Calculated properties

Au2SnS2Se in Cmc21 by PET-OMAD-S+D3(BJ) (machine-learned potential) (remark: without LO-TO splitting) → highest zone-center phonon frequency 381 cm⁻¹
HgAsP in R3m by DFT-LDA (remark: without LO-TO splitting) → highest zone-center phonon frequency 405 cm⁻¹
Ta6FeSb2 in P-62m by HSE06 hybrid DFT (remark: without LO-TO splitting) → highest zone-center phonon frequency 260 cm⁻¹
B₄NP₂As in P3m1 by PET-MAD-S 1.6 (machine-learned potential) (remark: without LO-TO splitting) → highest zone-center phonon frequency 978 cm⁻¹